Calculated properties

| Compound | Space group | Method | r2SCAN-BTE phonon thermal conductivity at room temperature, maximised over all directions [W/mK] |
|---|---|---|---|
| magnesium cadmium telluride Mg2CdTe3 | No. 9 | r2SCAN+rVV10 | 4.98 |